AgBiCl4 (C2/m) was studied in hybrid DFT (HSE06), where its calculated min. direct gap equals 2.906 eV.
Within DFT (PBEsol), cubic perovskite BaO₃Ru (Pm3̄m, no. 221) (remark: doubtful) is found to have a ΔH_f of -1.90 eV/atom.
PtS₂Se₂Ti (Pm, no. 6) was studied in DFT (PBEsol) (remark: doubtful: the gap is so narrow that the bands may be crossed or inverted), where its calculated min. direct gap equals 0.346 eV.
AlMg₂Pd (F4̄3m, no. 216) was studied in PET-MAD-S 1.6 (machine-learned potential) (remark: without LO-TO splitting), where its highest-frequency Γ mode without LO–TO splitting equals 325 cm⁻¹.
Within DFT (PBE), Al₂HfO₆Sr (P4/mmm, no. 123) is found to have a hole conductivity effective mass (directional harmonic mean) of 0.842 mₑ, a shear modulus (VRH average) of 130.3 GPa, a VRH-averaged elastic modulus E of 318.8 GPa, an elastic stiffness coefficient c11 of 341.8 GPa and an elastic stiffness coefficient c12 of 137.7 GPa.
GeSi2O6 (C2) (-3% biaxial strain in the (001) plane) was studied in PBE+D3, where its calculated min. direct gap equals 4.946 eV.
BP (Fmm2, no. 42) was studied in PBE+D3(BJ), where its ΔH_f equals 0.02 eV/atom. Experimentally, BP (cubic, F-43m) has a formation enthalpy of -29 kcal/mol (295 K, from violet phosphorus).
Within DFT (PBEsol), HfGe2Si3N8 (Pm) (remark: doubtful) is found to have a hole conductivity effective mass (directional harmonic mean) of 1.388 mₑ.
Within DFT (LDA), a sheet of SnGeSSe (+4% biaxial strain in its plane) is found to have a mean nearest-neighbour distance of 2.513 Å, a z_max − z_min of the atomic positions of 2.582 Å, a smallest first-neighbour distance of tin of 2.528 Å and a longest center-to-vertex distance in the Sn coordination polyhedron of 2.803 Å.
A two-dimensional (2D) nanosheet of MoS₂ (ε_biax = -2.4% in plane) was studied in DFT (PBE), where its hole conductivity effective mass (directional harmonic mean) equals 0.613 mₑ, its strain energy equals 18.90 meV/atom and its mean normal membrane stress (tension positive) equals -4.355 N/m.
Within PBE+D3(BJ), BiAsSe2Te (R3m) (on the lattice of BiSbSe2Te) is found to have a lowest Γ-point phonon frequency excluding acoustic modes (imaginary reported as negative) of 12.63 cm⁻¹.
Within MACE-MPA-0 (machine-learned potential), Cu2CdSnO4 (C2/m) is found to have a ΔH_f of -1.18 eV/atom.
Within DFT (PBE), La₂O₃ (P3̄m1, no. 164) (lattice fixed to that of Y₂O₃) is found to have a lowest Γ-point phonon frequency excluding acoustic modes (imaginary reported as negative) of 124.2 cm⁻¹ and a mean high-frequency relative permittivity of 5.014.
MoN₂Nb (P6̄m2, no. 187) was studied in DFT (PBEsol), where its mass density equals 8.900 g/cm3, its mean nearest-neighbour distance equals 2.163 Å, its a-axis length equals 2.930 Å, its unit cell dimension c equals 5.443 Å and its average of the 6 shortest interatomic distances from the Nb site equals 2.188 Å.
Within optB86b-vdW, CGe₅ (P3m1, no. 156) is found to have a calculated energy band gap of 0.00 eV.
Within DFT (PBEsol), Ba2Ag2PBi (P-6m2) is found to have a volume per atom of 28.7 Å^3/atom.
Al₆N₅Sb (Cm, no. 8) was studied in PBEsol+D3, where its calculated energy band gap equals 0.00 eV.
HfTlAlBi2 (P-4m2) (-0.8% biaxial strain in the (100) plane) was studied in PET-OMAD-S (machine-learned potential), where its strain energy equals 0.706 meV/atom and its avg. in-plane stress (+ = tension) equals -0.477 GPa.
Within DFT (PBEsol), Co₃NiSi₈ (R3̄m, no. 166) (at 4 GPa) is found to have a volume per atom of 12.3 Å^3/atom.
Within DFT (LDA), AuLa (Pm3̄m, no. 221) is found to have a DOS near E_F (about ±0.2 eV) of 0.908 states/eV per atom and an average Fermi velocity of 5.921 10⁵ m/s.
Al2PSb (R3m) (-2.4% biaxial strain in the (11-20) plane) was studied in DFT (PBEsol) (remark: doubtful: the gap is so narrow that the bands may be crossed or inverted), where its calculated min. direct gap equals 0.215 eV.
Within DFT (PBE), B2 NiGa (Pm-3m) is found to have a bulk modulus of 152 GPa.
AgZr₃ (Pm3̄m, no. 221) ((001)-plane biaxial strain: -1.5%, cell clamped out of plane) was studied in DFT (r2SCAN), where its DOS near E_F (about ±0.2 eV) equals 1.281 states/eV per atom, its average Fermi velocity equals 2.807 10⁵ m/s, its strain energy equals 6.955 meV/atom and its avg. in-plane stress (+ = tension) equals -3.522 GPa.
Within DFT (PBE), Na6SbBi (P-6m2) is found to have an a-axis length of 5.425 Å, a unit cell dimension c of 9.649 Å, a mass density of 3.164 g/cm3, a mean nearest-neighbour distance of 3.157 Å, a smallest first-neighbour distance of sodium of 3.132 Å and a longest center-to-vertex distance in the Na coordination polyhedron of 3.537 Å.